Calculated properties

r2SCAN meta-GGA run on tetragonal Fe8Si (#139) (remark: doubtful: it includes the strain energy of another functional's geometry) finished: E_form = 0.25 eV per atom
PET-MAD-S 1.6 (machine-learned potential) run on Ti2Bi (I4/mmm) finished: E_form = -0.21 eV per atom
optB86b-vdW run on monoclinic molybdenum tetrabromide (MoBr4) (#12) (remark: doubtful: it includes the strain energy of another functional's geometry) finished: E_form = -0.85 eV per atom [experimental value: MoBr4 (phase not stated): formation enthalpy -76.8 kcal/mol (298 K)]
PET-OMat-S (machine-learned potential) run on Zr4PtGa (I422) finished: E_form = -0.59 eV per atom
TM run on Sc3BiTe2 (I4/mmm) (remark: doubtful: it includes the strain energy of another functional's geometry) finished: E_form = -1.02 eV per atom
r2SCAN+SOC run on tetragonal Y3Cu (#123) (remark: doubtful: it includes the strain energy of another functional's geometry) finished: E_form = -0.08 eV per atom
GGA-PBEsol run on LuTaN2O (Fmmm) finished: E_form = -1.92 eV per atom
AM05 run on trigonal TiNbMn4 (#164) (remark: doubtful: it includes the strain energy of another functional's geometry) finished: E_form = -0.26 eV per atom
rVV10 run on rhombohedral HfZrVTe6 (#146) finished: E_form = -0.60 eV per atom
optB88-vdW run on rhombohedral In5Al2P5Sb2 (#160) (remark: doubtful: it includes the strain energy of another functional's geometry) finished: E_form = -0.23 eV per atom
PET-OMat-S (machine-learned potential) run on tetragonal HfNb5B4 (#83) finished: E_form = -0.58 eV per atom
GGA-PBEsol run on Cu5Co3Ni6 (Cm) finished: E_form = 0.06 eV per atom
HSE06 hybrid DFT run on La2Pd2ZnSn (Pmc21) finished: E_form = -0.93 eV per atom
MACE-MPA-0 (machine-learned potential) run on HfZr2NbN4 (R3m) finished: E_form = -1.58 eV per atom
HSE06 hybrid DFT run on monoclinic Ge2Si (#5) finished: E_form = 0.19 eV per atom
MACE-MPA-0 (machine-learned potential) run on monoclinic NbW2Mo2S10 (#8), nanosheet, 1 layer (remark: doubtful: it includes the strain energy of another functional's geometry) finished: E_form = -0.88 eV per atom
r2SCAN+D3(BJ) run on monoclinic BiSb3Se2Te4 (#6) finished: E_form = -0.23 eV per atom
HSE06 hybrid DFT run on tetragonal Ti2TaMo3 (#99) (remark: doubtful: it includes the strain energy of another functional's geometry) finished: E_form = -0.07 eV per atom
GGA-PBEsol run on trigonal Nb2W3Si3C8 (#156) finished: E_form = 0.27 eV per atom
optB88-vdW run on hexagonal KAuTe (#194) finished: E_form = -0.69 eV per atom
MACE-MPA-0 (machine-learned potential) run on Ba2Sr4Bi3O2 (I4/mmm) finished: E_form = -1.59 eV per atom
PET-MAD-S 1.6 (machine-learned potential) run on trigonal ordered HfTe0.5S1.5 (#164) (remark: doubtful: it includes the strain energy of another functional's geometry) finished: E_form = -1.62 eV per atom
r2SCAN meta-GGA run on hexagonal LaPdGa (#189) finished: E_form = -0.88 eV per atom
BEEF-vdW run on tetragonal Sc3Rh2Ag (#123) (remark: doubtful: it includes the strain energy of another functional's geometry) finished: E_form = -0.76 eV per atom
HSE06 hybrid DFT run on orthorhombic MgIn3Ga2O8 (#44) (remark: doubtful: it includes the strain energy of another functional's geometry) finished: E_form = -1.80 eV per atom
PET-OMAD-S+D3(BJ) (machine-learned potential) run on orthorhombic BeZn4Se3Te2 (#44) finished: E_form = -0.47 eV per atom
MACE-MPA-0 (machine-learned potential) run on orthorhombic AgSn4 (#68) finished: E_form = 0.03 eV per atom
GGA-PBEsol run on hexagonal Pd6SiSb2 (#189) finished: E_form = -0.56 eV per atom
DFT-LDA run on tetragonal Sc2O (#141) (remark: doubtful: it includes the strain energy of another functional's geometry) finished: E_form = -2.29 eV per atom
rVV10 run on trigonal magnesium iodide (MgI2) (#156), nanosheet, 1 layer finished: E_form = -1.32 eV per atom
PET-OMAD-S (machine-learned potential) run on D4 silver antimony telluride finished: E_form = -0.08 eV per atom [experimental value: AgSbTe2 (Fm-3m): formation enthalpy -44.5 kJ/mol, or -0.115 eV/atom (298 K, EMF)]
r2SCAN+rVV10 run on hexagonal ScZr3In3 (#176) finished: E_form = -0.34 eV per atom